DFT results

According to r²SCAN+rVV10 shifted to the HSE06 gap, C₆H₈ClNO₂ in P1̄, No. 2 has a lowest photon energy with direct absorption coefficient α_dir ≥ 1 μm⁻¹ of 4.14 eV, a calculated blueshift of the absorption onset from the bandgap of 0.18 eV, a lowest photon energy with direct absorption coefficient α_dir ≥ 10 μm⁻¹ of 4.18 eV, a direct-transition absorption coefficient α(589 nm) of 0.00 per μm and a maximum theoretical PV efficiency for a 0.5-micrometer-thick absorber (direct absorption only) of 0.0 %.

According to r²SCAN+U shifted to the HSE06 gap, NiSiF₆ (nickel hexafluorosilicate) in P3̄1c, No. 163 has a lowest photon energy with direct absorption coefficient α_dir ≥ 1 μm⁻¹ of 6.55 eV, a calculated blueshift of the absorption onset from the bandgap of 0.01 eV, a lowest photon energy with direct absorption coefficient α_dir ≥ 10 μm⁻¹ of 7.89 eV, a direct-transition absorption coefficient α(589 nm) of 0.00 per μm and a maximum theoretical PV efficiency for a 0.5-micrometer-thick absorber (direct absorption only) of 0.0 %.

At the r²SCAN shifted to the HSE06 gap level, Na₅AlS₄ in P2₁/m, No. 11 shows a lowest photon energy with direct absorption coefficient α_dir ≥ 1 μm⁻¹ of 3.92 eV, a calculated blueshift of the absorption onset from the bandgap of 0.09 eV, a lowest photon energy with direct absorption coefficient α_dir ≥ 10 μm⁻¹ of 4.84 eV, a direct-transition absorption coefficient α(589 nm) of 0.00 per μm and a maximum theoretical PV efficiency for a 0.5-micrometer-thick absorber (direct absorption only) of 0.1 %.

According to r²SCAN shifted to the HSE06 gap, SrAg2GeF8 in P2/m has a lowest photon energy with direct absorption coefficient α_dir ≥ 1 μm⁻¹ of 4.93 eV, a calculated blueshift of the absorption onset from the bandgap of 1.22 eV, a lowest photon energy with direct absorption coefficient α_dir ≥ 10 μm⁻¹ of 7.04 eV, a direct-transition absorption coefficient α(589 nm) of 0.00 per μm and a maximum theoretical PV efficiency for a 0.5-micrometer-thick absorber (direct absorption only) of 0.0 %.